Calculations on one S atom on free-standing monolayer h-BN with a vacancy cluster of one B and its three nearest neighbours with transition-state theory on RPBE-D3(0) on r²SCAN+rVV10 geometries (remark: not checked against measurements; bonds of the sheet break open; only between two bound sites, not for getting free; leaving the opening costs more; rough, by a factor of ten or more; no tunnelling) yield a common logarithm of the rate per second of passage over the barrier through the sheet, from where it lands, at 25 °C of 1.0 and a common logarithm of the rate per second of passage over the barrier through the sheet, from where it lands, at 400 °C of 7.5.